Calculated properties

transition-state theory on ωB97M-V//r2SCAN+rVV10 predicts that the reaction O-H* + HfCp(NMe2)3 → O-Hf(C5H5)(NMe2)2* + HNMe2 (HfCp(NMe2)3 = (cyclopentadienyl)tris(dimethylamido)hafnium) at a full inhibitor layer of trimethoxy(propyl)silane (bound by Si(nPr)(OMe)3 + H* → SiC5H13O2* + CH4O; 2.8 per nm²), less one molecule per cell, on amorphous SiO2 with 4.1 OH per nm² (1.45 nm² cell, gas at 10 Pa) (remark: not checked against measurements; from a constrained structure, not a true saddle; one patch of a glass that a learned potential made; the slab has a lower form; the top may be a constrained point on the way into the layer; with estimated vibrations) has a log10 of the net rate per site in s⁻¹ at 150 °C, ignoring competing reactions of -5.5, a log10 of the net rate per site in s⁻¹ at 250 °C, ignoring competing reactions of -5.4 and a log10 of the net rate per site in s⁻¹ at 350 °C, ignoring competing reactions of -5.3.